HSE06 on r2SCAN geometries run on amorphous In-Ga-Zn oxide (In:Ga:Zn = 1:1:4), Zn atom (bonded to 4 O and 1 H; to 4 O without the defect; 1.79 Å from the defect) at an O vacancy with one H 4.2 Å away (charge -1; as H on metal; the missing O was bonded to 1 In and 3 Zn; the metals nearest to the vacant site are Ga at 1.5 Å, In at 1.8 Å, Zn at 2.5 Å, Zn at 2.6 Å and Zn at 3.3 Å) (remark: such values missed their lab check; a learned potential made the glass; metals trap two of the electrons, and in HSE06 such forms are almost never as stable as charge +1) finished: ⁶⁷Zn quadrupolar coupling constant C_Q = 13.7 MHz
DFT-r2SCAN run on gallium zinc oxide (amorphous, 1 Ga per 2 Zn), Zn atom (bonded to 4 O at 1.95 to 2.08 Å), undefected host, quenched structure no. 7 (remark: such values missed their lab check; a learned potential made the glass; the sign means little, as η is near 1) finished: ⁶⁷Zn quadrupolar coupling constant C_Q = 14.5 MHz, EFG asymmetry parameter η = 0.95